Formula & Symmetry & Case & Theory & Remark & Result \\
\hline
Cs2ClF & P4/mmm & - & LDA & - & ω_max(Γ) of the simulation cell 169.6 1/cm \\
CoPt3 & Pm-3m & palladium substitutional on platinum, substituted fraction x = 1/24 & r²SCAN+rVV10 & doubtful: it includes the strain energy of another functional's geometry & energy of substitution 0.15 eV \\
Ti2Co3Al & Cmmm & - & EAM (force field) & - & cell volume per atom 14.0 Å³/atom \\
IrSn2 & Fm-3m & - & HSE06 & - & density of states within about 0.4 eV of the Fermi energy 0.357 states/eV per atom \\
Fe7Ir & P4/mmm & nickel substitutional on iridium, substituted fraction x = 1/4 & r²SCAN & - & density of states within about 0.4 eV of the Fermi energy 0.622 states/eV per atom; spin polarization near the Fermi level -44.94 %; net spin magnetic moment per cell 79.12 μB; max. atomic spin moment m_s 2.928 μB \\
Al4N2PAs & P3m1 & Se substituting for As, 1 in 4 & MACE-MPA-0 (machine-learned potential) & - & energy of substitution -0.37 eV \\
(010)-oriented Hf3NbCN2 surface & Imm2 & 4.5 Å thick layer & HSE06 & - & density of states within about 0.2 eV of the Fermi energy 0.323 states/eV per atom \\
(110)-oriented Fe5Pt4Pd surface & P4/mmm & 3.8 Å thick layer & PBEsol & doubtful & spin polarization near the Fermi level -58.51 % \\
Ca5ZnO6 & C2/m & - & LDA & - & calculated maximum gap around the Fermi energy 3.410 eV; calculated energy of the lowest unoccupied state relative to the highest occupied state 3.410 eV \\
Cs2SeF2Cl4 & I4/mmm & neutral selenium vacancy, periodic cell with 36 atoms & r²SCAN50 & - & calculated maximum gap around the Fermi energy 3.226 eV; calculated energy of the lowest unoccupied state relative to the highest occupied state 1.498 eV; net spin magnetic moment per cell 4 μB; max. atomic spin moment m_s 0.811 μB \\
CsCuSe & Cmcm & (100) surface, 8.2 Å film & HSE06 & - & mean nearest-neighbour (NN) spacing 2.647 Å; slab thickness d between the centres of the outermost atoms 5.774 Å; minimum interatomic distance 2.279 Å \\
LaIrRhAs2 & P4/nmm & (100) surface, 6.5 Å film & HISS & - & calculated band-gap energy 0.00 eV \\
MgCoF4 & Cmmm & oxygen substitutional on fluorine (next to 1 Co and 2 Mg), +1% equibiaxial strain parallel to (001), a {001} plane of the underlying tetragonal lattice, O doping level 6.25% & HISS & - & calculated energy of the lowest unoccupied state relative to the highest occupied state 3.520 eV; net spin magnetic moment per cell 13 μB \\
ZrS2Br2 & - & antimony substitutional on sulfur (site 1 of 2) in a sheet, with 25% antimony & WC & doubtful & CBM depth below vacuum 5.21 eV \\
CaGaAl2 & - & slab cut parallel to the (001) plane, slab thickness of about 11 Å, indexed in the ordered cell, Al atoms nearest the surface replaced with Sn & r²SCAN & - & WF 4.21 eV \\
(110)-oriented Y3Cu4Zn2 surface & C2/m & 15.5 Å thick layer & PET-MAD-S 1.6 (machine-learned potential) & - & surface energy 1.21 J m-2 \\
EuHg3 & - & (0001) film, about 8 Å thick, with La for the outermost Eu & PBEsol & - & calculated band-gap energy 0.00 eV \\
(100)-oriented YMoN3 surface & Ama2 & 3.7 Å thick layer & HSE06 & - & calculated smallest valence-to-conduction band gap at the same k-point 2.391 eV \\
TaNb2MoCo12 & I4mm & neutral antisite molybdenum on the niobium sublattice (site 1 of 2), periodic cell with 32 atoms & r²SCAN & - & density of states within about 0.4 eV of the Fermi energy 0.800 states/eV per atom \\
CrMnIrSi & F-43m & - & HSE06 & doubtful: it includes the strain energy of another functional's geometry & formation energy -0.39 eV per atom \\
InGaAl8As8Sb2 & C2 & - & r²SCAN & - & volumetric mass density 4.203 g cm⁻³; mean nearest-neighbour (NN) spacing 2.496 Å; cell parameter a 5.818 Å; unit-cell parameter b 29.02 Å; lattice constant c 5.819 Å; β (conventional cell) 90.10 degrees \\
ZrMoWO8 & Cc & - & MS0 & - & strong-absorption edge at α = 10 × 10⁴ cm⁻¹ 3.781 eV; R at 589 nm 16.66 %; index of refraction at 589 nm 2.379; absorption index k at 589 nm 0.000; index of refraction at 193 nm 2.064; absorption index k at 193 nm 1.279 \\
CaFe2Si2 & Fmmm & - & PBEsol & - & net spin moment 0.27 μB per atom \\
PdF2-type cobalt(II) fluoride & - & - & r²SCAN & not the ground state & cell parameter a 4.995 Å \\